Computed values

Q: What does transition-state theory on HSE06-D3(BJ)//r2SCAN+rVV10 give for tetrakis(dimethylamido)hafnium adsorbed on a full inhibitor layer of aniline (bound by aniline + OH* → C6H6N* + H2O; 4.5 per nm²), less one molecule per cell, on amorphous Al<sub>2</sub>O<sub>3</sub> with 7.2 OH/nm² (1.11 nm² surface unit cell, gas-phase pressure of 10 Pa) (remark: not checked against measurements; one patch of a glass that a learned potential made; the slab has a lower form; with estimated vibrations)?
A: The log10 of the equilibrium fractional coverage by the intact molecule, ignoring reactions (250 °C) is -8.0.

Task: estimate the RPBE//rev-vdW-DF2 result for an adlayer of atomic N on N-terminated ε-TaN(10-11) (A = 1.12 nm²) (remark: not checked against measurements; lies above a mixture of thinner and denser layers in rev-vdW-DF2).
Answer: mean formation energy per adsorbate (5.4 per nm², against N2(g)) -0.36 eV

Task: estimate the r2SCAN+rVV10 result for HBr adsorbed on bare In0.5Ga0.5As(110) (coverage 0.69 per nm², intact) (remark: the alloy is an ordered stand-in; at best metastable, as a reacted form is lower in r2SCAN+rVV10).
Answer: deformation energy of the surface 0.01 eV, deformation energy of the adsorbate 0.00 eV, interaction energy of the deformed adsorbate and surface -0.44 eV, nonlocal dispersion term of the adsorption energy -0.15 eV, zero-point energy change on adsorption 0.03 eV and highest harmonic wavenumber of the adsorbate 2543 cm-1

Q: What does r2SCAN give for a Zn atom (neighbours O at 1.88, 2.02, 2.04 and 2.13 Å; H at 1.70 Å; nearest metal Zn at 2.71 Å; 1.7 Å from the defect) at interstitial H (charge 0; as H on metal; nearest metals Zn at 1.7 Å, Zn at 1.7 Å, Zn at 2.6 Å, Zn at 2.7 Å and Zn at 3.0 Å) in a-InGaZnO<sub>4</sub> model prepared by cooling at 270 K/ps (remark: a learned potential made the glass; this form is never the stable one in HSE06)?
A: The net s spin on the atom (in its PAW sphere) is -0.005 electrons, the net p spin on the atom (in its PAW sphere) is -0.003 electrons and the net d spin on the atom (in its PAW sphere) is 0.072 electrons.

Task: estimate the r2SCAN+rVV10 result for the band of the Si-H stretch of SiH2 bonded to two Si (the lower in wavenumber of 2 such; one mode per cell) at the reacting site before the step H* + H* → H2(g) (with both atoms from the first of two neighbouring top atoms that aren't dimerised (SiH-H and GeH-H); each site atom also has an outer H) on hydrogen-covered 2×1 silicon (001) surface (simulation cell of 2.4 nm²).
Answer: mean length of the stretching bonds 1.493 Å and Cartesian force constant between the bond's two atoms (along the bond) 15.9 eV/Å²

Task: estimate the r2SCAN+rVV10 result for a top Zr atom (originally bonded to 6 O) carrying 3 HCOO (the surface has 3 H on its O atoms) on clean m-ZrO<sub>2</sub>(-111) (cell area 1.33 nm²) (remark: a state may be metastable).
Answer: Bader charge of the Zr atom 2.72 e, total Bader charge of the ligands -2.26 e, outward displacement of the Zr atom 0.05 Å, length of the Zr atom's shortest bond to the surface 2.08 Å and number of the Zr atom's remaining bonds to the surface 5

Task: estimate the harmonic transition-state theory on optB88-vdW//rev-vdW-DF2 result for AlFI<sub>3</sub>* dissociation to AlI<sub>3</sub>* + F* on the IrAl(110) surface exposing both Al and Ir (remark: the same calculation in rev-vdW-DF2 missed its lab check on barriers; a bond is so stretched that an adsorbate may be little more than its pieces; the barrier may be far too high, as the path may not begin at the reactant's lowest pose; only an estimate, as no saddle converged).
Answer: log10 of the forward rate constant in s⁻¹ (200 °C) -5.2, log10 of the forward rate constant in s⁻¹ (300 °C) -2.1 and log10 of the forward rate constant in s⁻¹ (400 °C) 0.1

Q: What does PBEsol give for polar orthorhombic HfO<sub>2</sub> (space group 29) with cation-site Mg at 3.12% and compensating O vacancies on 1.56% of the O sublattice ((001) epitaxial film, biaxial strain of +1%, alloy modelled by one Hf<sub>31</sub>MgO<sub>63</sub> SQS, spatially uniform switching by oxygen transit through the metal planes, via Pbcm) (remark: not checked against measurements)?
A: The switching barrier is 163.7 meV per formula unit, the energy of the reversed state relative to the start, with the dopants left in place is 0.0 meV per formula unit and the spontaneous polarization (half the charge switched along c) is 67.4 μC/cm².

Task: estimate the PBEsol result for vacancy-mediated zinc diffusion on the aluminum sublattice in w-AlN (path: the lowest for long-range travel within one plane, charge -4) (remark: the pair may not be bound; not checked against measurements).
Answer: migration barrier 2.19 eV

Q: What does HSE06 on r2SCAN geometries give for an In atom (bonded to 5 O; 3.24 Å from the defect) at an O vacancy holding two H (charge +2; as one H on metal and a hydroxyl; the missing O was bonded to 2 Ga and 1 Zn; nearest metals Ga at 1.8 Å, Zn at 1.9 Å, Ga at 2.0 Å, Ga at 3.2 Å and Ga at 3.4 Å) in amorphous phase of In-Ga-Zn-O with 1:1:4 cation stoichiometry (remark: such values missed their lab check, which had only other elements; a learned potential made the glass)?
A: The quadrupole coupling C_Q of ¹¹⁵In is -111 MHz.

Task: estimate the LAK on r2SCAN geometries result for an O atom (neighbours Ga at 1.85 Å (which has 4 O), Zn at 1.94 Å (4 O), In at 2.21 Å (6 O); H at 2.11 Å; 2.11 Å from the defect) at interstitial H (charge 0; as H on metal; nearest metals Zn at 1.8 Å, Ga at 2.2 Å, In at 3.2 Å, In at 3.3 Å and Ga at 3.3 Å) in amorphous In-Ga-Zn oxide (In:Ga:Zn = 1:2:1) (remark: a learned potential made the glass; the structure isn't a minimum in HSE06; this form is never the stable one in HSE06).
Answer: net s spin on the atom (in its PAW sphere) 0.010 electrons and net p spin on the atom (in its PAW sphere) 0.195 electrons

Task: estimate the ωB97M-V/C-PCM//B3LYP-D4 with no outer waters result for the anation of aqueous [Zn(H<sub>2</sub>O)<sub>6</sub>]²⁺ by F⁻ yielding [ZnF(H<sub>2</sub>O)<sub>5</sub>]⁺ + H<sub>2</sub>O (remark: the same calculation in ωB97M-V/SMD missed its lab check).
Answer: log10 of the binding constant at 25 °C 14.9

Q: What does HSE06-D3(BJ)//r2SCAN+rVV10 give for the reaction O-H* + HfCp2Me2 → O-Hf(C5H5)2Me* + CH4 (HfCp2Me2 = bis(cyclopentadienyl)dimethylhafnium) at a full inhibitor layer of bis(dimethylamino)dimethylsilane (bound by SiMe2(NMe2)2 + H* → SiC4H12N* + C2H7N; 1.7 per nm²) on amorphous HfO<sub>2</sub> with 6.7 OH/nm² (supercell area of 1.19 nm²) (remark: not checked against measurements; one patch of a glass that a learned potential made)?
A: The transition-state energy (relative to the separated reactants) is 1.36 eV, the activation barrier (from the adsorbed state) is 2.10 eV, the shift of the transition-state energy by the inhibitor (inhibited less uninhibited surface, each at its best site) is 1.84 eV, the reaction energy (from the separated reactants to the adsorbed products) is -0.55 eV and the reaction energy (from the separated reactants to the separated products) is -0.70 eV.

Task: estimate the LDA on PBEsol geometries result for antisite mixing between the sublattices of CuAl<sub>2</sub> in No. 140 (LRO parameter 0.51, ordered = 1, random = 0) (remark: the lattice partly rebuilt itself on relaxing; a cell changed shape, which a film might not allow).
Answer: density of states at the Fermi level 0.32 states/(eV atom) and energy above the perfect crystal 0.117 eV/atom

Task: estimate the scalar-relativistic r2SCAN result for a free pair of neutral copper and rhenium atoms (lowest of the calculated electronic states).
Answer: energy of the next electron configuration found above the lowest (1.2 Å apart) 0.08 eV, energy of the next electron configuration found above the lowest (1.3 Å apart) 0.40 eV, energy of the next electron configuration found above the lowest (1.4 Å apart) 0.32 eV, energy of the next electron configuration found above the lowest (1.5 Å apart) 0.05 eV, energy of the next electron configuration found above the lowest (1.6 Å apart) 0.20 eV and energy of the next electron configuration found above the lowest (1.8 Å apart) 0.17 eV

Q: What does PBEsol give for interfacial Mo in the Rh(111)/Ti-TiN(111) coincidence interface (Ti-terminated TiN) (area per solute 1.00 nm², supercell with 16:13 surface cells, rotation angle 13.9°, in-plane strains in TiN of -0.4% and -0.4%) (remark: the same calculation in r2SCAN missed its lab check; an idealized interface, with no sites tried inside the TiN; the conductor would break within itself first)?
A: The Rice-Wang change in the work of separation per solute atom (negative if embrittling) (solute on the Rh fracture surface) is -0.45 eV.

Q: What does r2SCAN+rVV10 give for an individual Mo adatom on a one-atom-thick Ta overlayer lattice-matched to its Mo(110) substrate (remark: the added element's arrangement is assumed)?
A: The distance to the nearest Ta atom (at its lowest site) is 2.50 Å, the height above the clean surface's outermost atom (at its lowest site) is 1.87 Å, the Bader charge (at its lowest site) is -0.44 e and the magnitude of its Hirshfeld spin moment (at its lowest site) is 0.00 μB.

Task: estimate the ωB97M-V/SMD//B3LYP-D4 result for the aqueous cleavage of the Si-F bond of Si(SiH3)3-F (a cluster model of silicon after a halogen's etch) by water (helped by F⁻) (with 3 extra explicit water molecules and 1 M etchant, via an associative route) (remark: this method missed its lab check; the change with temperature is unreliable).
Answer: Gibbs energy barrier at 80 °C (largest rise from the reactants or any minimum reached first, even off the path) 64.4 kJ/mol and log10 of the Eyring rate per bond in s⁻¹ (80 °C, 1 mol/L of etchant) 3.3

Task: estimate the RPBE result for AsH<sub>3</sub> adsorbed on the clean Ru(0001) surface (non-dissociative adsorption, θ = 0.99 nm⁻²) (remark: the same calculation in r2SCAN+rVV10 missed its lab check; at best metastable, as a reacted form is lower in r2SCAN+rVV10).
Answer: adsorption energy (negative if bound) -0.73 eV

Q: What does HSE06 give for near-interfacial H_i defect in an a-HfO<sub>2</sub>/a-SiO<sub>2</sub> stack (depth of 0.7 Å in amorphous SiO<sub>2</sub> from interface 2, 1 O neighbor(s) in charge state +1, 1 Hf neighbor(s) in charge state -1, E<sub>F</sub> = E<sub>VBM</sub> of a-HfO<sub>2</sub>, referenced to molecular H<sub>2</sub>) (remark: one site in one model; the H stays a proton, with its electrons on the stack's own atoms; not checked against measurements)?
A: The formation energy (charge 0) is 2.06 eV.

Q: What does PBE0-D3(BJ)//ωB97X-D3(BJ) give for the gas-phase dissociative ionization e⁻ + allyl → CH2CHCH + H⁺ + 2 e⁻ (parent molecule: allyl radical) (remark: not checked against measurements)?
A: The thermochemical threshold energy at 0 K is 18.17 eV.

Task: estimate the harmonic transition-state theory on r2SCAN+rVV10//rev-vdW-DF2 result for the reaction Si3H8* → SiH3SiH2* + SiH3* on Si-terminated tetragonal MoSi2(112) precovered with 16.9 Si per nm² (A = 1.24 nm²) (remark: the same calculation in rev-vdW-DF2 missed its lab check on clean surfaces' barriers; the layer has a lower arrangement that the search missed; the surface itself rearranges; counts from the reactant's rearranged layer).
Answer: log10 of the reaction probability per collision from the gas (300 °C) -5.2

Task: estimate the LDA result for Lu-doped wurtzite Ga<sub>0.75</sub>Sc<sub>0.25</sub>N with Lu on 8.33% of cation sites (unstressed, one Ga<sub>32</sub>Sc<sub>12</sub>Lu<sub>4</sub>N<sub>48</sub> SQS, uniform polarity inversion across the flat-layer hexagonal state) (remark: not checked against measurements).
Answer: switching barrier 195.9 meV per formula unit, energy of the reversed state relative to the start, with the dopants left in place 7.5 meV per formula unit and spontaneous polarization (half the charge switched along c) 116.6 μC/cm²

Task: estimate the r2SCAN result for hexagonal SiC (4H, P6₃mc) containing 7.6×10²⁰ N atoms/cm³ in place of 1.56% of the Si atoms (periodic array of neutral dopants, site beside 4 C (quasi-cubic), at the undoped r2SCAN lattice, second-lowest competing form, moved to the site beside 4 C (hexagonal), site symmetry 3m) (remark: not checked against measurements).
Answer: energy relative to the preferred form with site symmetry m 0.05 eV, mean nearest-neighbor distance of N 1.807 Å, shortest nearest-neighbor distance of N 1.603 Å, longest nearest-neighbor distance of N 2.418 Å, displacement of N from the lattice site 0.34 Å and magnetic moment per dopant 1 μB

Task: estimate the ωB97M-V//ωB97X-D3(BJ) result for gaseous BH(NMe3) (name: hydrido(trimethylamine)boron) (remark: a ground state's spin is unsure).
Answer: ground-state spin multiplicity 1

Task: estimate the r2SCAN result for an H atom (neighbours Zn at 1.72 Å (which has 4 O), In at 1.97 Å (5 O); nearest O at 2.50 and 2.63 Å) at interstitial H (charge -1; as H on metal; nearest metals Zn at 1.7 Å, In at 2.0 Å, In at 3.0 Å, Zn at 3.1 Å and In at 3.5 Å) in amorphous phase of In-Ga-Zn-O with 5:1:3 cation stoichiometry (remark: such values missed their lab check, which had only other elements; a learned potential made the glass; usually not the lowest form at this charge).
Answer: quadrupole coupling C_Q of ²H 0.038 MHz and field-gradient asymmetry η 0.80

Task: estimate the HSE06 (relaxed in HSE06) result for H_i defect in amorphous In-Ga oxide, cation ratio In:Ga = 1:2 (mean over samples, E<sub>F</sub> = E<sub>CBM</sub>, vs. ½H<sub>2</sub>) (remark: a learned potential made the glass; not checked against measurements).
Answer: formation energy at the most stable site (charge +1) -0.82 eV and formation energy at the most stable site (charge -1, counting only the hydride at -1) 0.57 eV

Q: What does HSE06 give for the fluorine–nitrogen complex (FO–NO) in bixbyite In<sub>2</sub>O<sub>3</sub> (most stable geometry for each charge state) (remark: its two charges lie on unlike sites or axes; not checked against measurements)?
A: The transition level above valence band (+1/0) is 1.36 eV, the pressure coefficient of the transition level's height above the valence band (+1/0) is -4 meV/GPa and the pressure coefficient of the transition level's depth below the conduction band (+1/0) is 41 meV/GPa.

Q: What does B2GP-PLYP-D3(BJ)//ωB97X-D3(BJ) give for the gas-phase ion-pair formation e⁻ + Cu(acac)(PF3) → Cu(acac)⁺ + PF3⁻ + e⁻ (acac: acetylacetonato) (remark: not checked against measurements; the double hybrid and the other functionals disagree)?
A: The thermochemical threshold energy at 0 K is 10.33 eV.

Q: What does a collision-limit estimate on ωB97M(2)//PBE0-D3(BJ) give for the gas-phase reaction Sr(iPr-amd)2 → Sr(iPr-amd) + iPr-amd (iPr-amd: N,N'-diisopropylacetamidinato) (remark: not checked against measurements)?
A: The log10 of an upper bound on the high-pressure rate constant in s⁻¹ (200 °C) is -23.4, the log10 of an upper bound on the high-pressure rate constant in s⁻¹ (300 °C) is -15.6 and the log10 of an upper bound on the high-pressure rate constant in s⁻¹ (400 °C) is -10.2.

Task: estimate the r2SCAN result for an O atom (bonded to 1 In and 3 Zn; 3.96 Å from the defect) at interstitial H (charge +1; as a hydroxyl; nearest metals Zn at 2.3 Å, Zn at 2.5 Å, In at 2.5 Å, In at 2.7 Å and In at 2.9 Å) in amorphous In-Ga-Zn oxide (In:Ga:Zn = 5:1:6) (remark: such values missed their lab check; a learned potential made the glass).
Answer: quadrupole coupling C_Q of ¹⁷O -1.52 MHz and field-gradient asymmetry η 0.31

Task: estimate the r2SCAN molecular dynamics result for the recoil ejection of F from the surface of Si0.5Ge0.5(100)-(2×1), with one H on each dimer atom, then modified (H replaced by F: 1.6 per nm²) (momentum imparted along the outward normal to the topmost atom, F, held to the surface by 1 F-Si bond, 1.22 nm² surface cell at 0 K) (remark: not checked against measurements).
Answer: threshold recoil energy 6.65 eV and ratio of the threshold recoil energy to the frozen-atom removal energy 1.14